Simulation summary

intermetallic K2LiGaBi2 in Ibam / r2SCAN+rVV10 / elastic constant (C11): 44.6 GPa / elastic constant (C12): 14.9 GPa / elastic constant (C13): 7.8 GPa / elastic constant (C22): 33.1 GPa / elastic constant (C23): 12.3 GPa / elastic constant (C33): 44.3 GPa
P4O7S in P-1 / r2SCAN+rVV10 / elastic constant (C45): -2.8 GPa / elastic constant (C46): -1.4 GPa / elastic constant (C56): -1.7 GPa
SrOsTeO6 in P312 / HSE06 / theoretical band gap: 0.41 eV
ErYO2(OH)2 in Pm / r2SCAN / volume: 10.8 Å³/atom
intermetallic Nb6Ru5Pt in C2/m / r2SCAN / mean Bader basin volume (Nb): 13.3 Å³ / mean Bader basin volume (Ru): 18.2 Å³ / mean Bader basin volume (Pt): 20.1 Å³
β-berlinite (aluminum phosphate) / r2SCAN / electrons per atom (filled shells, Al 3p): 0.7 / band centre from the valence band top (filled shells, Al 3p): -4.45 eV / electrons per atom (filled shells, P 3p): 1.1 / band centre from the valence band top (filled shells, P 3p): -5.25 eV / electrons per atom (filled shells, O 2p): 5.1 / band centre from the valence band top (filled shells, O 2p): -2.75 eV
KLaGeSe4 in P21 / r2SCAN+rVV10 / distance to the next valence band: 0.22 eV
YbFe(OH)2Cl2 in Cm / r2SCAN+U+rVV10 / net moment: 0.50 μB/atom
intermetallic Gd3Pd2 in P21/c / r2SCAN / states at the Fermi level: 0.71 per eV per atom
Tl2CeNp2S6 (thallium cerium neptunium sulfide) in C2/m / r2SCAN+rVV10 / electrons per atom (filled shells, Np 6d): 2.0 / electrons per atom (filled shells, Np 5f): 4.1 / band centre from the valence band top (filled shells, Np 5f): -0.64 eV / electrons per atom (filled shells, S 3p): 4.5 / band centre from the valence band top (filled shells, S 3p): -2.81 eV
Sc4Zn2GaAl in R-3m / r2SCAN / volume: 18.7 Å³/atom
BaAuSbSe3 in P21/m / r2SCAN+rVV10 / distance to the next valence band: 0.43 eV
Zr6Ni2N in C2/m / r2SCAN / permittivity at 633 nm (ε1): -1.1 / permittivity at 633 nm (ε2): 21
intermetallic VNi4Al3 in P4/mmm / r2SCAN with spin–orbit coupling / magnetic anisotropy constant: 0.057 MJ/m³ / magnetic anisotropy energy: 0.034 meV per magnetic atom
KOs2O8 (potassium osmium oxide) in P-1 / r2SCAN+rVV10 / states at the Fermi level: 0.35 per eV per atom
intermetallic Mg2Al in Cmcm / r2SCAN / electrons per atom (filled shells, Al 3p): 3.2 / band centre from the Fermi level (filled shells, Al 3p): -2.94 eV
intermetallic LaAg2Ga in Amm2 / r2SCAN / field gradient Vzz (Ga): -2.90 ×10²¹ V/m² / field gradient's asymmetry (Ga): 0.34 / quadrupole coupling size (Ga): 12.0 MHz / highest NQR line (Ga): 6.11 MHz
Sr2Ag4BiSb3 (strontium silver bismuth antimonide) in P-4m2 / r2SCAN+rVV10 / shear modulus: 19.5 GPa / Young's modulus: 52.7 GPa / Poisson ratio: 0.35 / density: 7.47 g/cm³ / hydrostatic bulk modulus: 59.6 GPa / universal anisotropy index: 0.18
Ti2VAuN (titanium vanadium gold nitride) in P4/mmm / r2SCAN with spin–orbit coupling / magnetic anisotropy constant: -0.78 MJ/m³ / magnetic anisotropy energy: -0.33 meV per magnetic atom
Cu6NbWTe8 (copper niobium tungsten telluride) in P-4m2 / r2SCAN+rVV10 / mean Bader charge (Cu): 0.15 e / mean Bader charge (Nb): 1.28 e / mean Bader charge (W): 0.79 e / mean Bader charge (Te): -0.37 e
potassium pentadecaphosphide (KP15) in P-1 / r2SCAN+rVV10 / volume: 22.9 Å³/atom
C14H11N3S2 in P-1 / r2SCAN / r2SCAN gap without the coupling: 1.18 eV
intermetallic Pt2TiGa in Pmmn / r2SCAN / bulk modulus: 208 GPa
C36H36N2Si2 in P-1 / r2SCAN+rVV10 / nearest neighbours (N–H): 1.01 Å / nearest neighbours (H–C): 1.08 Å / nearest neighbours (C–C): 1.22 Å / nearest neighbours (N–C): 1.38 Å / nearest neighbours (Si–C): 1.83 Å
C10H18Cl2O2 in P21 / r2SCAN / r2SCAN gap without the coupling: 5.23 eV
La6GeSe3S2 in C2/m / r2SCAN+rVV10 / reflectance (450 nm): 22 % / reflectance (550 nm): 23 % / reflectance (633 nm): 27 % / reflectance (650 nm): 28 %
intermetallic ScMgPtZn in F-43m / r2SCAN / unscreened plasma energy of free electrons: 5.88 eV / lowest plasmon: 13.04 eV / plasmonic quality −ε1/ε2 at 633 nm: 1.1 / sunlight absorbed by an opaque piece: 35 % / daylight through a 10 nm film: 51 % / mean interband ε2 from 800 to 2500 nm: 33
PdUSe6 (palladium uranium selenide) in P-1 / HSE06 / theoretical band gap: 0.00 eV
In2Se5 (indium selenide) in C2/m / r2SCAN+rVV10 / mean Bader charge (In): 1.11 e / mean Bader charge (Se): -0.45 e
Hf2Sb (hafnium antimonide) in I4/mmm / r2SCAN / reflectance (450 nm): 55 % / reflectance (550 nm): 52 % / reflectance (633 nm): 49 % / reflectance (650 nm): 49 %
Nb6P2N in C2/m / r2SCAN / states at the Fermi level: 0.46 per eV per atom
intermetallic W2FeNi6 in C2/m / r2SCAN / resistivity times mean free path along worst axis: 22.3 ×10⁻¹⁶ Ω m²